First-principles data

* gaseous Fe(iPr-amd)2, name: bis(N,N'-diisopropylacetamidinato)iron: ωB97X-D3(BJ) Hirshfeld charge on Fe 0.36 e, Hirshfeld charge on each N,N'-diisopropylacetamidinato ligand -0.18 e, Hirshfeld spin population on the Fe atom 3.64, Hirshfeld spin population on each N,N'-diisopropylacetamidinato ligand 0.18